Simulation summary

optB88-vdW gives monoclinic Sr3La3P3TeSe2 (Cm) (remark: doubtful: it includes the strain energy of another functional's geometry) an alloy formation enthalpy from the R3m parent compounds SrLaPSe and SrLaPTe of 8.202 meV per atom.